harmonic transition-state theory on optB88-vdW//rev-vdW-DF2 predicts that *CH3N → *CH3 + *N over Cu(111) (remark: the same calculation in rev-vdW-DF2 missed its lab check on barriers) has a log10 of the forward rate constant in s⁻¹ at 200 °C of -8.7, a log10 of the forward rate constant in s⁻¹ at 300 °C of -4.8, a log10 of the forward rate constant in s⁻¹ at 400 °C of -2.1 and a log10 k_b (s⁻¹ per site, unit coverages) at 300 °C of 7.1.
harmonic transition-state theory on r2SCAN+rVV10//rev-vdW-DF2 gives *CH2CHC(C)O → *CHCHC(C)O + *H over Mo(321) (remark: the same calculation in rev-vdW-DF2 missed its lab check on barriers) a log10 of the forward rate constant in s⁻¹ at 200 °C of 10.8, a log10 of the forward rate constant in s⁻¹ at 300 °C of 11.1, a log10 of the forward rate constant in s⁻¹ at 400 °C of 11.4 and a log10 k_b (s⁻¹ per site, unit coverages) at 300 °C of 4.4.
harmonic transition-state theory on optB88-vdW//rev-vdW-DF2 predicts that the reaction TaF2* + H* → TaF* + HF* on Al-terminated Al3Ta(110) (remark: the same calculation in rev-vdW-DF2 missed its lab check on barriers; the saddle is only one stage's, and another may be higher; DFT didn't follow the whole path) has a log10 of the forward rate constant in site⁻¹ s⁻¹ at 200 °C and unit coverages of -6.7, a log10 of the forward rate constant in site⁻¹ s⁻¹ at 300 °C and unit coverages of -3.2, a log10 of the forward rate constant in site⁻¹ s⁻¹ at 400 °C and unit coverages of -0.8 and a log10 k_b (s⁻¹ per site, unit coverages) at 300 °C of 10.2.
harmonic transition-state theory on optB88-vdW//rev-vdW-DF2 gives the step Al(CH3)2(ad) + [Co(tmeda)Cl2](ad) → Al(CH3)2Cl(ad) + [Co(tmeda)Cl](ad) at the Al/Co-terminated (110) face of CoAl (tmeda: tetramethylethylenediamine) (remark: the same calculation in rev-vdW-DF2 missed its lab check on barriers; only an estimate, as no saddle converged) a log10 of the forward rate constant in site⁻¹ s⁻¹ at 200 °C and unit coverages of 9.7, a log10 of the forward rate constant in site⁻¹ s⁻¹ at 300 °C and unit coverages of 9.8, a log10 of the forward rate constant in site⁻¹ s⁻¹ at 400 °C and unit coverages of 9.9 and a log10 k_b (s⁻¹ per site, unit coverages) at 300 °C of 4.0.
harmonic transition-state theory on rev-vdW-DF2 gives the reaction Rh(acac)3* + H* → Rh(acac)2* + Hacac* on Rh(111) precovered with 7.6 H per nm² (1.57 nm² cell, Hacac: acetylacetone (enol), acac: acetylacetonate) (remark: this method missed its lab check on clean surfaces' barriers; the barrier may be too high, as the path starts above the reactants' lowest state; DFT didn't follow the whole path; may be too fast, as any rise to the separated fragments isn't counted) a log10 of the forward rate constant in site⁻¹ s⁻¹ at 200 °C and unit coverages of -5.2, a log10 of the forward rate constant in site⁻¹ s⁻¹ at 300 °C and unit coverages of -1.6 and a log10 of the forward rate constant in site⁻¹ s⁻¹ at 400 °C and unit coverages of 0.9.
harmonic transition-state theory on optB88-vdW//rev-vdW-DF2 predicts that the reaction Ru(dmbd)(CO)3* + O* → Ru(CH3C(CH)C(CH2)CH3)(CO)3* + OH* on Ru(10-11) (dmbd: 2,3-dimethylbutadiene) (remark: the same calculation in rev-vdW-DF2 missed its lab check on barriers) has a log10 of the forward rate constant in site⁻¹ s⁻¹ at 200 °C and unit coverages of -2.2, a log10 of the forward rate constant in site⁻¹ s⁻¹ at 300 °C and unit coverages of 0.6, a log10 of the forward rate constant in site⁻¹ s⁻¹ at 400 °C and unit coverages of 2.6 and a log10 k_b (s⁻¹ per site, unit coverages) at 300 °C of -0.9.
harmonic transition-state theory on RPBE//rev-vdW-DF2 predicts that the surface reaction CH2OH(ads) → HCHO(ads) + H(ads) on the Mo/N-terminated (001) plane of β-Mo2N (remark: the program warned about an electronic state) has a log10 of the forward rate constant in s⁻¹ at 200 °C of 7.0, a log10 of the forward rate constant in s⁻¹ at 300 °C of 8.0 and a log10 of the forward rate constant in s⁻¹ at 400 °C of 8.7.
harmonic transition-state theory on r2SCAN+rVV10//rev-vdW-DF2 gives decomposition of surface-bound cyclo[CH(SiI2)CHCHCHCH] to surface cyclopentadienyl and surface SiI2 on CoSi2(111) terminated by Si (remark: the same calculation in rev-vdW-DF2 missed its lab check on barriers) a log10 of the forward rate constant in s⁻¹ at 200 °C of 9.5, a log10 of the forward rate constant in s⁻¹ at 300 °C of 10.3, a log10 of the forward rate constant in s⁻¹ at 400 °C of 10.8 and a log10 k_b (s⁻¹ per site, unit coverages) at 300 °C of 8.2.
harmonic transition-state theory on optB88-vdW//rev-vdW-DF2 predicts that the elementary step CHCHCCHCHC* + * → CCHCHC* + C2H2* on Co(0001) (remark: the same calculation in rev-vdW-DF2 missed its lab check on barriers) has a log10 of the forward rate constant in s⁻¹ at 200 °C of 4.7, a log10 of the forward rate constant in s⁻¹ at 300 °C of 6.2, a log10 of the forward rate constant in s⁻¹ at 400 °C of 7.2 and a log10 k_b (s⁻¹ per site, unit coverages) at 300 °C of 3.6.
harmonic transition-state theory on rev-vdW-DF2 predicts that cleavage of HCN* into CH* and N* on Ir(111) with 5.8 CH per nm² preadsorbed (A = 1.03 nm²) (remark: this method missed its lab check on clean surfaces' barriers) has a log10 of the forward rate constant in s⁻¹ at 200 °C of -0.8, a log10 of the forward rate constant in s⁻¹ at 300 °C of 1.5, a log10 of the forward rate constant in s⁻¹ at 400 °C of 3.2, a log10 k_b (s⁻¹ per site, unit coverages) at 300 °C of -2.2 and a log10 of the reactive uptake coefficient at 300 °C, excluding site blocking by the layer of -7.1.
harmonic transition-state theory on r2SCAN+rVV10//rev-vdW-DF2 predicts that the surface reaction CCCCC_ads → CCCC_ads + C_ads on Si-terminated MoSi2(112) in the tetragonal phase (remark: the same calculation in rev-vdW-DF2 missed its lab check on barriers; the surface itself rearranges) has a log10 of the forward rate constant in s⁻¹ at 200 °C of -7.5, a log10 of the forward rate constant in s⁻¹ at 300 °C of -3.8, a log10 of the forward rate constant in s⁻¹ at 400 °C of -1.2 and a log10 k_b (s⁻¹ per site, unit coverages) at 300 °C of 4.4.
harmonic transition-state theory on rev-vdW-DF2 gives the bond-breaking step that turns adsorbed SiClCH2CHCH2 into adsorbed SiCH2CHCH2 plus chlorine adatom on Ni/Si-terminated NiSi(111) (remark: this method missed its lab check on barriers; the surface itself rearranges) a log10 of the forward rate constant in s⁻¹ at 200 °C of 10.0, a log10 of the forward rate constant in s⁻¹ at 300 °C of 10.5 and a log10 of the forward rate constant in s⁻¹ at 400 °C of 10.8.
harmonic transition-state theory on RPBE//rev-vdW-DF2 predicts that *SiH3 → *SiH2 + *H on NbSi2(10-12) (Si-terminated) has a log10 of the forward rate constant in s⁻¹ at 200 °C of 12.2, a log10 of the forward rate constant in s⁻¹ at 300 °C of 12.3, a log10 of the forward rate constant in s⁻¹ at 400 °C of 12.5 and a log10 k_b (s⁻¹ per site, unit coverages) at 300 °C of 8.8.
harmonic transition-state theory on optB88-vdW//rev-vdW-DF2 gives transfer of one H atom from adsorbed cyclo[CH(SiH2)CHCHCHCH] to the surface, giving cyclo[CH(SiH)CHCHCHCH]*, on the silicon-terminated (10-12) facet of TaSi2 (remark: the same calculation in rev-vdW-DF2 missed its lab check on barriers) a log10 of the forward rate constant in s⁻¹ at 200 °C of 4.7, a log10 of the forward rate constant in s⁻¹ at 300 °C of 6.2, a log10 of the forward rate constant in s⁻¹ at 400 °C of 7.3 and a log10 k_b (s⁻¹ per site, unit coverages) at 300 °C of 6.7.
harmonic transition-state theory on rev-vdW-DF2 predicts that the ligand-loss step on N/Ti-terminated TiN(100) (Ti(N(CH3)2)(NH2)* → Ti(NH2)* + N(CH3)2*) (remark: this method missed its lab check on barriers) has a log10 of the forward rate constant in s⁻¹ at 200 °C of -8.3, a log10 of the forward rate constant in s⁻¹ at 300 °C of -4.7, a log10 of the forward rate constant in s⁻¹ at 400 °C of -2.1 and a log10 k_b (s⁻¹ per site, unit coverages) at 300 °C of 9.6.
harmonic transition-state theory on optB88-vdW//rev-vdW-DF2 gives decomposition of adsorbed Al(CH3)Cl to adsorbed AlCl and adsorbed CH3 on Al/Ni-terminated NiAl(110) (remark: the same calculation in rev-vdW-DF2 missed its lab check on barriers) a log10 of the forward rate constant in s⁻¹ at 200 °C of 3.9, a log10 of the forward rate constant in s⁻¹ at 300 °C of 5.3, a log10 of the forward rate constant in s⁻¹ at 400 °C of 6.3 and a log10 k_b (s⁻¹ per site, unit coverages) at 300 °C of 11.9.